1. CuTaZr (I4mm), (1 0 0) surface plane, 7.2 Å thick: r2SCAN+SOC work function 3.81 eV
2. ZrN (zirconium(III) nitride) (P63/mmc), (10-10) surface plane, 11.1 Å thick: PBE work function 3.42 eV [experimental value: ZrN (Fm-3m): work function 3.9 eV]
3. CrB (chromium monoboride), thin (001)-oriented layer, t ≈ 9 Å, outermost Cr atoms replaced with Mo: PBEsol work function 4.32 eV
4. ordered Zr0.5Hf0.5N (P4/mmm), (1 1 0) surface plane, 9.0 Å thick: PBE work function 2.12 eV
5. AlPt, thin (001)-oriented layer, t ≈ 7 Å, outermost Al atoms replaced with Ga: PBEsol work function 4.68 eV
6. GeSiAs2O (Cc), (010) surface, 9.5 Å film: AM05 work function 4.98 eV
7. FeTe2 (iron ditelluride), thin (010)-oriented layer, thickness: approx. 9 Å: r2SCAN+rVV10 (remark: doubtful) work function 4.64 eV
8. MnP-type nickel monosilicide, (0 0 1) surface plane, 11.0 Å thick: r2SCAN work function 4.49 eV [experimental value: NiSi (Pnma): work function 4.7 eV]
9. CNTi2 (R-3m), (11-20) surface plane, 7.5 Å thick: LDA work function 3.92 eV
10. CoRe3 (P63/mmc), (10-10) surface plane, 4.6 Å thick: LDA work function 5.00 eV
11. GaH2LiNa, thin (110)-oriented layer, ~8 Å thick, indexed on the ordered crystal's axes, outermost Na replaced by Ag: rev-vdW-DF2 work function 3.56 eV
12. B19 IrW (Pmma), (1 0 0) surface plane, 11.1 Å thick: PBEsol work function 5.15 eV